Computed values

Within r2SCAN+rVV10, the band of the bend of OH bonded to Si (the highest in wavenumber of 3 such; one mode per cell) at the reacting site before the step O-H* + (O)2Hf(C5H5)(NMe2)* → (O)3Hf(C5H5)* + HNMe2 (earlier: HfCp(NMe2)3 binds at O-H and loses NMe2 as HNMe2, then the grafted group loses NMe2 as HNMe2 to another O-H) on amorphous SiO2 slab bearing 4.1 OH per square nanometer of surface (computational cell 1.5 nm² in area) (remark: not checked against measurements; one small patch, and a learned potential made the glass) is found to have an IR band intensity per simulation cell (electric field along the surface normal) of 27 km/mol.